* ZrNi2 (Fd-3m): GGA-PBEsol (remark: without LO-TO splitting) top optical phonon 339 cm-1
* SnSi3O8 (C2): rigid-ion Morse (force field) (remark: without LO-TO splitting) top optical phonon 1057 cm-1
* Sb2Se2Te (R-3m), +2% biaxial strain in the (0001) plane, other dimensions held: PET-MAD-S 1.6+D3(BJ) (machine-learned potential) (remark: without LO-TO splitting) top optical phonon 197 cm-1
* Ga3ScO6 (R3): MACE-MPA-0 (machine-learned potential) (remark: without LO-TO splitting) top optical phonon 637 cm-1